Calculated properties

When Nb2WCN2 (11-20) [P-6m2] (5.9 Å thick film) is calculated with PBEsol, the work function Φ is 4.3 eV.

We ran r2SCAN on the (001) surface of Hf4NO [P21/c] (14.0 Å film) and found that its work function Φ is 3.9 eV.

When the (100) surface of FePd6Zn5 [C2/m] (19.6 Å film) is calculated with r2SCAN, the work function Φ is 4.7 eV.

We ran LDA on YSc4AlN6 (100) [C2/m] (4.7 Å thick film) and found that its work function Φ is 3.4 eV.

We ran r2SCAN on C14 TiZn2 (10-10) (13.0 Å thick film) and found that its work function Φ is 4.1 eV.

When D03 Ta3W (110) [Fm-3m] (4.6 Å thick film) is calculated with MGGAC, the work function Φ is 4.7 eV.

When YMn4Si2 (100) [Cmmm] (9.6 Å thick film) is calculated with HISS, the work function Φ is 4.0 eV.

We ran PBEsol on YbIr (110) [Pm-3m] (9.3 Å thick film) and found that its work function Φ is 3.5 eV.

When the (100) surface of MoRh2 [Pnma] (9.4 Å film) is calculated with BEEF-vdW, the work function Φ is 4.9 eV.

We ran r2SCAN on IrGe (100) [Pnma] (5.6 Å thick film) and found that its work function Φ is 5.0 eV.

When a (010)-oriented slab of Sr5Si4 (around 7 angstroms thick, outermost strontium swapped out for calcium) is calculated with HSE06 (remark: doubtful: this k-mesh is coarse for a metal), the work function Φ is 3.4 eV.

When TaPd (100) [P4/nmm] (6.6 Å thick film) is calculated with HSE06, the work function Φ is 3.9 eV.

When a 2D slab of NbTi2Sn2S10 [C2/m] (layer count 1) is calculated with HSE06+D3(BJ), the work function Φ is 5.8 eV.

When the (110) surface of Sc2ZrPd [P4/mmm] (4.6 Å film) is calculated with HSE06, the work function Φ is 3.2 eV.

When the (110) surface of Co2AlSi [Fm-3m] (5.9 Å film) is calculated with HSE06 (remark: doubtful), the work function Φ is 4.6 eV.

When LaPt3Al2 (110) [Cmcm] (19.0 Å thick film) is calculated with rev-vdW-DF2, the work function Φ is 3.9 eV.

When GaGe2Bi (110) [I-42d] (10.6 Å thick film) is calculated with r²SCAN+SOC, the work function Φ is 4.3 eV.

When YScZnIn (110) [F-43m] (7.5 Å thick film) is calculated with MS1, the work function Φ is 3.8 eV.

When a sheet of Ta2CSb2 [R-3m] (1 layer) is calculated with rVV10 (remark: doubtful), the work function Φ is 4.5 eV.

When a 2D slab of Sc2PTe2 [R-3m] (3-layer stack) is calculated with r²SCAN-L, the work function Φ is 5.6 eV.

We ran vdW-DF3-opt2 on GeTe (110) [P4/m] (13.8 Å thick film) (remark: doubtful) and found that its work function Φ is 4.7 eV. In experiments on GeTe (R3m), the work function is 4.8 eV (2e+20 carriers per cm³, p-type, from Al-Al2O3-GeTe junction, tunnelling).

When HfTiCu (110) [P4/nmm] (8.6 Å thick film) is calculated with LDA, the work function Φ is 3.6 eV.

When the (110) surface of Ba2Ca3Ag2 [C2/m] (4.2 Å film) is calculated with r2SCAN, the work function Φ is 2.4 eV.

When Ca2Cr3O8 (110) [C2/m] (5.1 Å thick film) is calculated with PBEsol+SOC, the work function Φ is 4.6 eV.

We ran HSE12s on Ba2LaAg6 (10-10) [P6/mmm] (21.6 Å thick film) and found that its work function Φ is 2.8 eV.

We ran MS-B86bl on ZrNb3CN3 (11-20) [P3m1] (6.1 Å thick film) and found that its work function Φ is 3.6 eV.

When Cu2InSeS2 (010) [Cc] (17.4 Å thick film) is calculated with r²SCAN+D3(BJ)-ATM, the work function Φ is 5.6 eV.

We ran r2SCAN on the (001) surface of Au2Ag3In2 [C2/m] (13.1 Å film) and found that its work function Φ is 4.2 eV.

When the (110) surface of Ti4Mo [I4/m] (10.1 Å film) is calculated with SCAN+rVV10, the work function Φ is 3.6 eV.

When a sheet of WReS4 is calculated with LDA, the work function Φ is 4.3 eV.

When V2CuGa (010) [P2_1/m] (9.4 Å thick film) is calculated with vdW-DF3-opt1, the work function Φ is 4.2 eV.

We ran PBEsol on Ca2Pt2Cd (010) [Immm] (5.8 Å thick film) and found that its work function Φ is 3.7 eV.